DFT results

r2SCAN ΔSCF on r2SCAN+rVV10 geometries run on hydroxylated bixbyite Y₂O₃(111) surface with 3.1 bridging OH groups per nm², Ti atom (in C6H18N3Ti; bonded to 3 N, and to O of the surface) of the adsorbed product of the step O-H* + Ti(NMe2)4 → O-Ti(NMe2)3* + HNMe2, coverage 0.52 per nm² (remark: not checked against measurements; the product may have lower forms; less sure for a transition metal in a compound) finished: initial-state part of the Ti 2p3/2 shift (relative to Ti bonded to 4 N in gaseous Ti(NMe2)4) = 0.27 eV